Computed values

crystal; space group; system; functional; calculated bandgap energy [eV]
CdLa2VO6; R-3, No. 148; fixed MgLa2VO6 cell; DFT-HSE06; 2.73